First-principles data

According to GGA-PBE, InLiO (110) in P4/mmm (10.7 Å film) has a work function of 4.07 eV.
At the HSE level, a nanosheet of CrSiTe3 in R-3 (3 layers) shows an ionization energy of 5.46 eV.
According to GGA-PBEsol, InCo (110) in Pm-3m (13.0 Å film) has a magnetic moment of 0.03 μB per atom.
According to MACE-MPA-0 (machine-learned potential), PtNiTe2 in P-3m1 has a volume of 20.7 Å³ per atom.